Formula & Symmetry & System & Theory & Remark & Result \\
\hline
tetragonal GaAlAgLiS4 & #82 & - & DFT (LDA) & - & volume 19.5 Å³ per atom \\
tetragonal La5CaS8 & #82 & - & hybrid DFT (HSE06) & without LO-TO splitting & top optical phonon 280 cm⁻¹ \\
hexagonal GaW3C2 & #194 & pressurized to 12 GPa & hybrid DFT (HSE06) & - & calculated band gap 0.00 eV \\
monoclinic Pt4TiTe10 & #12 & pressurized to 3 GPa & r²SCAN+D3(BJ) & - & lattice constant a 22.47 Å; lattice constant b 3.969 Å; lattice constant c 8.685 Å; density 9.607 g/cm³; mean distance to the nearest neighbour 2.685 Å; mean distance from the Ti site to its 6 nearest neighbours 2.733 Å \\
ZrTeS4 & P2/m & - & vdW-DF-cx & - & energy of formation -1.03 eV per atom \\
orthorhombic GaPt2Li2 & #71 & - & DFT (PBEsol) & - & calculated band gap 0.00 eV \\
tetragonal Ga2InSe4 & #111 & (100) plane strained biaxially by +2.4% & PET-OMat-S (machine-learned potential) & - & energy relative to the unstrained cell 1.510 meV/atom; mean in-plane stress, positive in tension 0.316 GPa \\
orthorhombic Ni14CoMn & #38 & -3.6% [010] uniaxial strain, lateral dimensions fixed & DFT (PBEsol) & - & density of states within about 0.4 eV of the Fermi level 1.439 states/eV per atom; spin polarisation near the Fermi level -46.10 %; largest spin moment on one atom 2.764 μB; energy relative to the unstrained cell 18.26 meV/atom; uniaxial stress, positive in tension -16.52 GPa \\
orthorhombic SnAuYS3 & #63 & - & DFT (r2SCAN) & - & longest distance from Au to its first shell of neighbours 2.330 Å \\
Ge2Si11C & Imm2 & at 6 GPa & DFT (r2SCAN) & - & lattice constant a 3.688 Å; lattice constant b 3.692 Å; lattice constant c 36.70 Å; density 3.099 g/cm³; mean distance to the nearest neighbour 2.246 Å; shortest distance from Ge to its first shell of neighbours 2.314 Å \\
hexagonal delafossite CuScO2 & - & uniaxial [0001] strain of +0.75% & hybrid DFT (HSE06) & - & mean transverse strain -0.235 % \\
tetragonal Ga2Ni2Sr & #139 & - & DFT (r2SCAN) & - & lattice constant a 4.157 Å; lattice constant c 10.51 Å; density 6.299 g/cm³; mean distance to the nearest neighbour 2.551 Å; shortest distance from Ni to another atom 2.363 Å \\
tetragonal WUN4 & #123 & (001) plane strained biaxially by +0.5% & DFT (r2SCAN) & - & density of states within about 0.2 eV of the Fermi level 0.299 states/eV per atom; energy relative to the unstrained cell 1.204 meV/atom; mean in-plane stress, positive in tension 3.418 GPa \\
tetragonal CuPt5Co4 & #123 & - & MACE-MPA-0 (machine-learned potential) & - & volume 13.6 Å³ per atom \\
monoclinic InB3N3Sb & #8 & - & hybrid DFT (HSE06) & doubtful: it relaxed to a cell whose proportions differ from the given one's by over 8% & volume 18.6 Å³ per atom \\
YSc5AlN7 & R3m & - & hybrid DFT (HSE06) & - & calculated smallest direct gap 2.061 eV \\
NaIBr & Cm & - & hybrid DFT (HSE06) & - & calculated band gap 1.74 eV \\
trigonal Nb3Ti3CN5 & #156 & - & hybrid DFT (HSE06) & doubtful: it includes the strain energy of another functional's geometry & energy of formation -1.38 eV per atom \\
rhombohedral RhCsS2 & #160 & - & DFT (PBEsol) & - & energy of formation -0.80 eV per atom \\
orthorhombic Si2C3 & #44 & pressurized to 2 GPa & SCAN & - & density of states within about 0.2 eV of the Fermi level 0.130 states/eV per atom \\
monoclinic ZrO2 & - & uniaxial [001] strain of -1.5% & DFT (r2SCAN) & - & longest distance from O to its first shell of neighbours 2.247 Å; mean transverse strain 0.276 % \\
orthorhombic V4MgCaO10 & #38 & - & vdW-DF-cx & - & net moment 0.25 μB per atom \\
orthorhombic Al3B2As5 & #44 & - & rSCAN & doubtful: it includes the strain energy of another functional's geometry & energy of formation -0.26 eV per atom \\
monoclinic Mn4P3 & #12 & pressurized to 9 GPa & DFT (r2SCAN) & - & lattice constant a 12.66 Å; lattice constant b 3.130 Å; lattice constant c 8.506 Å; density 6.256 g/cm³; mean distance to the nearest neighbour 2.247 Å; shortest distance from Mn to its first shell of neighbours 2.190 Å \\